DFT results

## Sc2SnO4 [Pnma]
an independent-particle absorption spectrum (r2SCAN, shifted to HSE06's gap) results
remark: by direct transitions alone, 0.11 eV above the indirect gap
photon energy at which the absorption coefficient reaches 1 μm⁻¹: 3.17 eV

## trirutile V<sub>2</sub>WO<sub>6</sub>
r2SCAN+U with independent particles and r2SCAN+U's gap, where absorption reaches 1 per μm results
photon energy at which the absorption coefficient reaches 1 μm⁻¹: 1.10 eV

## Cs1 Ga3 S5 [P2<sub>1</sub>/c]
an independent-particle absorption spectrum (r2SCAN+rVV10, shifted to HSE06's gap) results
photon energy at which the absorption coefficient reaches 1 μm⁻¹: 4.23 eV
static birefringence Δn (IPA): 0.056
polarization-dependent absorption edge shift: 0.16 eV
zero-frequency IPA refractive index n(0): 2.13
ε<sub>∞</sub> (IPA): 4.56
calculated absorption onset relative to the band gap: 0.21 eV

## Lu1 O6 Ra2 Ta1 [Fm-3m], gap: own, wavelength: 266, thickness: 500
r2SCAN with independent particles and PBE0's gap, where absorption reaches 1 per μm results
photon energy at which the absorption coefficient reaches 1 μm⁻¹: 5.91 eV

## Li1 Lu1 Mg18 S4 Se16 [P3m1], gap: G0W0, wavelength: 490, thickness: 500
r2SCAN with independent particles and G0W0's gap, where absorption reaches 1 per μm results
remark: by direct transitions alone, 2.89 eV above the indirect gap
photon energy at which the absorption coefficient reaches 1 μm⁻¹: 4.56 eV

## Ag1 Ca2 O3 [P-1], gap: HSE06, wavelength: 589, thickness: 30
r2SCAN with independent particles and HSE06's gap, where absorption reaches 1 per μm results
remark: by direct transitions alone, 0.07 eV above the indirect gap
photon energy at which the absorption coefficient reaches 1 μm⁻¹: 1.91 eV

## ScNb3O6 [P6322], gap: own, wavelength: 1550, thickness: 500
r2SCAN with independent particles and r2SCANh's gap, where absorption reaches 1 per μm results
photon energy at which the absorption coefficient reaches 1 μm⁻¹: 1.91 eV

## Bi8 F6 Si1 [C2/c], gap: HSE06, wavelength: 193, thickness: 500
r2SCAN with independent particles and HSE06's gap, where absorption reaches 1 per μm results
remark: by direct transitions alone, 0.24 eV above the indirect gap
photon energy at which the absorption coefficient reaches 1 μm⁻¹: 0.76 eV

## W13Mo12Se24S26 [P-6], gap: HSE06, wavelength: 589, thickness: 500
r2SCAN with independent particles and HSE06's gap, where absorption reaches 1 per μm results
remark: 0.60 eV above the gap
photon energy at which the absorption coefficient reaches 1 μm⁻¹: 2.12 eV

## C1 F20 In5 N2 O4 Ta5 [P4/nmm], gap: HSE06, wavelength: 589, thickness: 500
r2SCAN with independent particles and HSE06's gap, where absorption reaches 1 per μm results
photon energy at which the absorption coefficient reaches 1 μm⁻¹: 3.96 eV

## potassium tritelluride [Pnma]
r2SCAN+rVV10 with independent particles and HSE06's gap, where absorption reaches 1 per μm results
remark: by direct transitions alone, 0.54 eV above the indirect gap
photon energy at which the absorption coefficient reaches 1 μm⁻¹: 1.80 eV

## LaBiTc2O10 [Pc], gap: HSE06, wavelength: 589, thickness: 500
r2SCAN with independent particles and HSE06's gap, where absorption reaches 1 per μm results
photon energy at which the absorption coefficient reaches 1 μm⁻¹: 3.29 eV

## Cu12 O16 Si1 Ti4 [I23]
r2SCAN with independent particles and HSE06's gap, where absorption reaches 1 per μm results
remark: by direct transitions alone, 0.27 eV above the indirect gap
photon energy at which the absorption coefficient reaches 1 μm⁻¹: 3.62 eV

## O6 Sc3 V1 [R-3]
r2SCAN+U with independent particles and r2SCAN+U's gap, where absorption reaches 1 per μm results
remark: by direct transitions alone, 0.21 eV above the indirect gap
photon energy at which the absorption coefficient reaches 1 μm⁻¹: 1.60 eV